Computed values

crystal; space group; case; method; remark; result
double perovskite Ba2MgTeO6; -; Ta_Te, site fraction 1/4; r2SCAN meta-GGA; -; "lattice parameter a 8.156 Å; mean distance between the dopant and its 6 nearest neighbours 2.000 Å; relative variation of the volume per atom 0.662 %"
Mg4GaSn3; P4/mmm; -; r2SCAN meta-GGA; -; "lattice parameter a 3.245 Å; length of lattice vector c 16.95 Å"
CoTl2GeO6; No. 146; Pb_Tl (site 2 of 2), site fraction 1/8; r2SCAN meta-GGA; -; "lattice parameter a 5.403 Å; length of lattice vector c 13.54 Å; mean distance between the dopant and its 3 nearest neighbours 2.316 Å; relative variation of the volume per atom 0.316 %"
rubidium platinum arsenide (Rb4PtAs2); No. 166; Sn_As, site fraction 1/8; r2SCAN meta-GGA; -; "lattice parameter a 5.897 Å; length of lattice vector c 28.60 Å; average nearest-neighbor distance at the doped site 2.505 Å; relative variation of the volume per atom 2.297 %"
ordered ZnS0.875Se0.125; No. 115; Cd_Zn (site 2 of 4), 6.25% Cd doping; HSE06 hybrid DFT; -; "lattice parameter a 3.881 Å; length of lattice vector c 21.94 Å; mean distance between the dopant and its 4 nearest neighbours 2.513 Å; relative variation of the volume per atom 1.564 %"
Sb2SeTe2; P-1; As substituting for Se (3-fold site), 1 in 6; r2SCAN+D3(BJ); -; "lattice parameter a 4.168 Å; cell parameter along the b axis 11.04 Å; length of lattice vector c 11.31 Å; mean distance between the dopant and its 3 nearest neighbours 2.741 Å; relative variation of the volume per atom -0.895 %"
ordered Sn0.1875Si0.8125; No. 6; -; r2SCAN meta-GGA; -; "lattice parameter a 6.918 Å; cell parameter along the b axis 3.976 Å; length of lattice vector c 13.13 Å"
CuGaSiO4; I212121; -; r2SCAN meta-GGA; -; "lattice parameter a 6.725 Å; cell parameter along the b axis 6.767 Å; length of lattice vector c 6.913 Å"
Zr3S2Se4; No. 156; N_Se (site 4 of 4), site fraction 1/16; r2SCAN+D3(BJ); -; "lattice parameter a 3.728 Å; length of lattice vector c 17.99 Å; mean distance between the dopant and its 3 nearest neighbours 2.075 Å; relative variation of the volume per atom -2.285 %"
Cu3TaS3Te; No. 160; -; r2SCAN meta-GGA; -; "lattice parameter a 8.073 Å; length of lattice vector c 9.369 Å"
lithium strontium niobium oxide (Li3SrNb4O12); No. 204; P_O, site fraction 1/24; r2SCAN meta-GGA; -; "lattice parameter a 7.771 Å; mean distance between the dopant and its 3 nearest neighbours 2.352 Å; relative variation of the volume per atom 4.913 %"
Heusler FeCo2Ga; -; Mo_Fe, site fraction 1/8; r2SCAN meta-GGA; -; "lattice parameter a 5.697 Å; mean distance between the dopant and its 8 nearest neighbours 2.480 Å; relative variation of the volume per atom 1.359 %"
intermetallic NbPd5; No. 12; -; r2SCAN meta-GGA; -; "lattice parameter a 4.827 Å; cell parameter along the b axis 8.362 Å; length of lattice vector c 4.783 Å; β angle of the conventional unit cell 109.4 degrees"
niobium gallium carbide MAX phase; No. 194; Hf_Nb, site fraction 1/16; r2SCAN meta-GGA; -; "lattice parameter a 3.144 Å; length of lattice vector c 13.59 Å; mean distance between the dopant and its 3 nearest neighbours 2.233 Å; relative variation of the volume per atom 0.601 %"
cesium silver bromide (Cs5AgBr4); No. 139; K_Cs (next to 6 Br), 20% K doping; HSE06 hybrid DFT; -; "lattice parameter a 5.183 Å; length of lattice vector c 36.50 Å; mean distance between the dopant and its 6 nearest neighbours 3.575 Å; relative variation of the volume per atom -4.306 %"
Li5PS4Cl2; No. 38; Bi_S (4-fold site), 6.25% Bi doping; DFT (PBEsol); -; "lattice parameter a 7.209 Å; cell parameter along the b axis 10.41 Å; length of lattice vector c 5.968 Å; average nearest-neighbor distance at the doped site 2.560 Å; relative variation of the volume per atom 2.086 %"
tantalum silicide (Ta3Si); No. 1; Sc_Ta (4-fold site), site fraction 1/24; r2SCAN meta-GGA; -; "lattice parameter a 5.125 Å; cell parameter along the b axis 7.705 Å; length of lattice vector c 7.703 Å; mean distance between the dopant and its 4 nearest neighbours 2.667 Å; relative variation of the volume per atom 0.603 %"
tantalum tin platinum sulfide (TaSnPtS6); No. 8; -; r2SCAN+rVV10; -; "lattice parameter a 18.79 Å; cell parameter along the b axis 3.537 Å; length of lattice vector c 5.698 Å; calculated density 6.028 g/cm³; average nearest-neighbor distance ⟨d_NN⟩ 2.433 Å; β angle of the conventional unit cell 90.96 degrees"
intermetallic BaCaZn; No. 129; Ag_Zn, site fraction 1/8; r2SCAN meta-GGA; -; "lattice parameter a 3.909 Å; length of lattice vector c 14.23 Å; mean distance between the dopant and its 12 nearest neighbours 3.533 Å; relative variation of the volume per atom 0.140 %"
ordered Sn0.1Si0.4Ge0.5; No. 160; Al_Si (site 1 of 4), site fraction 1/16; r2SCAN meta-GGA; -; "lattice parameter a 3.993 Å; length of lattice vector c 49.45 Å; mean distance between the dopant and its 4 nearest neighbours 2.447 Å; relative variation of the volume per atom 0.305 %"
manganese monoselenide; No. 166; -; DFT (PBEsol); not the ground state; "lattice parameter a 3.725 Å; length of lattice vector c 26.32 Å"
lutetium disilicate; No. 12; H_O (site 3 of 3), site fraction 1/28; HSE06 hybrid DFT; -; "lattice parameter a 6.809 Å; cell parameter along the b axis 8.792 Å; length of lattice vector c 4.724 Å; average nearest-neighbor distance at the doped site 1.795 Å; relative variation of the volume per atom -0.589 %"
NiAu2Zn2; C2/m; -; r2SCAN meta-GGA; -; "lattice parameter a 9.317 Å; cell parameter along the b axis 2.976 Å; length of lattice vector c 6.592 Å; calculated density 13.25 g/cm³; average nearest-neighbor distance ⟨d_NN⟩ 2.557 Å; β angle of the conventional unit cell 126.8 degrees"
chalcopyrite copper indium ditelluride; -; Ge_Cu, site fraction 1/8; r2SCAN meta-GGA; -; "lattice parameter a 6.299 Å; length of lattice vector c 12.66 Å; mean distance between the dopant and its 4 nearest neighbours 2.894 Å; relative variation of the volume per atom 3.527 %"
ordered Ga0.75Al0.25Sb; No. 20; Sn_Sb (next to 4 Ga), site fraction 1/16; r2SCAN meta-GGA; -; "lattice parameter a 12.28 Å; cell parameter along the b axis 12.28 Å; length of lattice vector c 6.147 Å; mean distance between the dopant and its 4 nearest neighbours 2.618 Å; relative variation of the volume per atom -0.038 %"
aluminium diboride; No. 191; O_B, site fraction 1/36; r2SCAN meta-GGA; -; "lattice parameter a 3.010 Å; length of lattice vector c 3.278 Å; mean distance between the dopant and its 3 nearest neighbours 1.714 Å; relative variation of the volume per atom 1.471 %"
intermetallic Ti5WCo4; No. 123; -; r2SCAN meta-GGA; -; "lattice parameter a 3.029 Å; length of lattice vector c 14.72 Å; calculated density 8.100 g/cm³; average nearest-neighbor distance ⟨d_NN⟩ 2.581 Å; min. internuclear distance 2.539 Å"
Nb2AlC MAX phase; No. 194; Cd_Al, 25% Cd doping; r2SCAN meta-GGA; -; "lattice parameter a 3.124 Å; length of lattice vector c 14.11 Å; mean distance between the dopant and its 12 nearest neighbours 3.100 Å; relative variation of the volume per atom 2.510 %"
manganese palladium tin antimonide (Mn2Pd4SnSb); No. 166; Pb_Sb, site fraction 1/4; r2SCAN meta-GGA; -; "lattice parameter a 4.540 Å; length of lattice vector c 22.26 Å; mean distance between the dopant and its 8 nearest neighbours 2.851 Å; relative variation of the volume per atom 0.435 %"
barium tungsten oxide (Ba2WO5); No. 62; Rb_Ba (site 1 of 2), site fraction 1/8; r2SCAN meta-GGA; -; "lattice parameter a 7.393 Å; cell parameter along the b axis 5.764 Å; length of lattice vector c 11.63 Å; mean distance between the dopant and its 10 nearest neighbours 2.920 Å; relative variation of the volume per atom 0.978 %"
SrFe2NAs; No. 63; -; r2SCAN meta-GGA; -; "lattice parameter a 3.900 Å; cell parameter along the b axis 10.61 Å; length of lattice vector c 6.822 Å"
Ca3PtZn8; R-3m; In substituting for Zn (6-fold site), 1 in 32; r2SCAN meta-GGA; -; "lattice parameter a 5.406 Å; length of lattice vector c 25.92 Å; mean distance between the dopant and its 6 nearest neighbours 2.736 Å; relative variation of the volume per atom 1.305 %"